Simulation summary

Hg<sub>3</sub>TeS<sub>2</sub> in Imm2, No. 44 by r2SCAN+rVV10 -> net magnetic moment 0.00 μB per atom